Simulation summary

crystal; case; theory; remark; result
clean Si(001)-2×1 with +1.5% in-plane biaxial strain; reaction SiH4(g) → SiH3* + H* (dissociative adsorption) at the two atoms of one dimer (bare Si and bare Si), surface supercell of 2.44 nm²; transition-state theory on HSE06-D3(BJ)//r2SCAN+rVV10; r2SCAN+rVV10 missed its lab check on barriers; "log10 of the gas-surface reaction rate in s⁻¹ per free site at a reactant gas pressure of 1 Torr and 400 °C 4.4; log10 of the gas-surface reaction rate in s⁻¹ per free site at a reactant gas pressure of 1 Torr and 600 °C 4.1; log10 of the gas-surface reaction rate in s⁻¹ per free site at a reactant gas pressure of 1 Torr and 800 °C 3.9; log10 of the gas-surface reaction rate in s⁻¹ per free site at a reactant gas pressure of 1 Torr and 1000 °C 3.9; log10 k (s⁻¹) for barrier crossing from the adsorbed state, 400 °C 10.5; log10 k (s⁻¹) for barrier crossing from the adsorbed state, 600 °C 10.8"
trimethylsilylated amorphous SiO2 (2.1 OSi(CH3)3 nm⁻², 2.1 OH nm⁻²); etch step (*O)3Si(OH) + HF(g) → (*O)3SiF + H2O(g) (HF replacing OH), reacting Si initially has O nearest neighbors at 1.60, 1.61, 1.62 and 1.65 Å and loses its bond to the one at 1.62 Å, 1.45 nm² cell; transition-state theory on HSE06-D3(BJ)//r2SCAN+rVV10 with a CCSD(T) cluster correction; "r2SCAN+rVV10 missed its lab check on barriers; one patch of a glass that a learned potential made; one site of one small amorphous model"; "log₁₀[r(1 Torr, 25 °C)/s⁻¹] for reaction from the gas phase (r per free site) -12.4; log₁₀[r(1 Torr, 250 °C)/s⁻¹] for reaction from the gas phase (r per free site) -6.2; log₁₀[r(1 Torr, 600 °C)/s⁻¹] for reaction from the gas phase (r per free site) -2.8; log₁₀ of the surface reaction rate constant k (s⁻¹) from the adsorbed state at 25 °C -9.2; log₁₀ of the surface reaction rate constant k (s⁻¹) from the adsorbed state at 250 °C -0.1; log₁₀ of the surface reaction rate constant k (s⁻¹) from the adsorbed state at 600 °C 4.7"